r2SCAN+rVV10 run on silicon-doped HfO2, orthorhombic, space group Pbcn (No. 60), 6.25% cation-site doping, clamped to the polar phase's (001) plane at -2% biaxial strain, in its own lowest orientation, one quasi-random Hf30Si2O64 cell finished: average QTAIM atomic charge of Si = 3.31 e, average QTAIM atomic charge of Hf = 2.74 e, average QTAIM atomic charge of O = -1.39 e
r2SCAN+rVV10 run on baddeleyite-type (P21/c) Hf0.5Zr0.5O2 with Si substituting 6.25% of the cations and uncompensated vacancies on 1.56% of the O sites, stress-free, one quasi-random Hf15Zr15Si2O63 cell finished: average QTAIM atomic charge of Si = 2.64 e, average QTAIM atomic charge of Hf = 2.71 e, average QTAIM atomic charge of Zr = 2.68 e, average QTAIM atomic charge of O = -1.37 e
r2SCAN+rVV10 run on t-phase ZrO2 (space group P42/nmc) with 9.38 cation% Si, stress-free, one quasi-random Zr29Si3O64 cell finished: average QTAIM atomic charge of Si = 3.31 e, average QTAIM atomic charge of Zr = 2.70 e, average QTAIM atomic charge of O = -1.38 e
r2SCAN+rVV10 run on polar o-phase ZrO2 with Si on 6.25% of cation sites, the dopants occupying neighbouring cation planes one after another, perpendicular to the Pca2_1 c axis, stress-free, Zr30Si2O64 cell finished: average QTAIM atomic charge of Si = 3.30 e, average QTAIM atomic charge of Zr = 2.69 e, average QTAIM atomic charge of O = -1.36 e
r2SCAN+rVV10 run on monoclinic (P21/c) ZrO2 with Si on 12.5% of the cation sites, with the dopants clustered on neighbouring sites, stress-free, Zr28Si4O64 cell (remark: the monoclinic phase is strongly distorted) finished: average QTAIM atomic charge of Si = 3.31 e, average QTAIM atomic charge of Zr = 2.68 e, average QTAIM atomic charge of O = -1.38 e
r2SCAN+rVV10 run on antipolar orthorhombic (Pbca) Hf0.5Zr0.5O2 with Si on 6.25% of the cation sites, clamped to the polar phase's (111) plane at -2% biaxial strain, in its own lowest orientation, one quasi-random Hf15Zr15Si2O64 cell finished: average QTAIM atomic charge of Si = 3.28 e, average QTAIM atomic charge of Hf = 2.72 e, average QTAIM atomic charge of Zr = 2.69 e, average QTAIM atomic charge of O = -1.37 e
r2SCAN+rVV10 run on antipolar orthorhombic (Pbca) ZrO2 with Si on 3.12% of the cation sites and uncompensated vacancies on 3.12% of the O sites, stress-free, one quasi-random Zr31SiO62 cell finished: average QTAIM atomic charge of Si = 0.92 e, average QTAIM atomic charge of Zr = 2.67 e, average QTAIM atomic charge of O = -1.35 e
r2SCAN+rVV10 run on HfO2 with the monoclinic P21/c structure and 3.12% cationic substitution by Si, stress-free, one quasi-random Hf31SiO64 cell finished: average QTAIM atomic charge of Si = 3.28 e, average QTAIM atomic charge of Hf = 2.72 e, average QTAIM atomic charge of O = -1.37 e
r2SCAN+rVV10 run on Pbca HfO2 doped with 6.25% Si on the cation sublattice plus 3.12% uncompensated vacancies on the O sublattice, stress-free, one quasi-random Hf30Si2O62 cell finished: average QTAIM atomic charge of Si = 2.05 e, average QTAIM atomic charge of Hf = 2.71 e, average QTAIM atomic charge of O = -1.38 e
r2SCAN+rVV10 run on Pbca ZrO2 doped with 3.12% Si on the cation sublattice plus 1.56% uncompensated vacancies on the O sublattice, stress-free, one quasi-random Zr31SiO63 cell finished: average QTAIM atomic charge of Si = 1.86 e, average QTAIM atomic charge of Zr = 2.69 e, average QTAIM atomic charge of O = -1.35 e
r2SCAN+rVV10 run on HfO2:Si,Ti (3.12 and 3.12 cat%, respectively) in the monoclinic P21/c phase, stress-free, one quasi-random Hf30SiTiO64 cell finished: average QTAIM atomic charge of Si = 3.28 e, average QTAIM atomic charge of Hf = 2.72 e, average QTAIM atomic charge of Ti = 2.35 e, average QTAIM atomic charge of O = -1.36 e
r2SCAN+rVV10 run on Si/Ce co-doped tetragonal ZrO2 (P42/nmc) with 6.25% Si and 6.25% Ce on the cation sites, stress-free, one quasi-random Zr28Si2Ce2O64 cell (remark: the tetragonal cell is distorted, and is tetragonal only on average) finished: average QTAIM atomic charge of Si = 3.31 e, average QTAIM atomic charge of Zr = 2.70 e, average QTAIM atomic charge of Ce = 2.43 e, average QTAIM atomic charge of O = -1.36 e
r2SCAN+rVV10 run on silicon-doped Hf0.5Zr0.5O2, orthorhombic, space group Pbcn (No. 60), 12.5% cation-site doping, stress-free, one quasi-random Hf14Zr14Si4O64 cell finished: average QTAIM atomic charge of Si = 3.32 e, average QTAIM atomic charge of Hf = 2.72 e, average QTAIM atomic charge of Zr = 2.69 e, average QTAIM atomic charge of O = -1.39 e
r2SCAN+rVV10 run on HfO2:Si,Ce (6.25 and 6.25 cat%, respectively) in the monoclinic P21/c phase, stress-free, one quasi-random Hf28Si2Ce2O64 cell finished: average QTAIM atomic charge of Si = 3.29 e, average QTAIM atomic charge of Hf = 2.72 e, average QTAIM atomic charge of Ce = 2.42 e, average QTAIM atomic charge of O = -1.37 e
r2SCAN+rVV10 run on tetragonal (P42/nmc) Hf0.5Zr0.5O2 doped with Si on 6.25% of the cation sites, plus uncompensated vacancies on 3.12% of the O sites, stress-free, one quasi-random Hf15Zr15Si2O62 cell (remark: the tetragonal cell is distorted, and is tetragonal only on average) finished: average QTAIM atomic charge of Si = 2.56 e, average QTAIM atomic charge of Hf = 2.73 e, average QTAIM atomic charge of Zr = 2.62 e, average QTAIM atomic charge of O = -1.38 e
r2SCAN+rVV10 run on t-phase (P42/nmc) HfO2 with 12.5% Si substitution on the cation sublattice in a clustered, adjacent-site configuration, stress-free, Hf28Si4O64 cell (remark: the tetragonal cell is distorted, and is tetragonal only on average) finished: average QTAIM atomic charge of Si = 3.32 e, average QTAIM atomic charge of Hf = 2.74 e, average QTAIM atomic charge of O = -1.40 e